First-principles data

compound, space group, functional, remark, MgC2–SrC2 mixing energy (C2/m endmembers as reference) [meV/atom]
Mg3SrC8, "Cm, no. 8", PET-OMat-S (machine-learned potential), doubtful: the cell and its end members may not have kept one structure, 58.03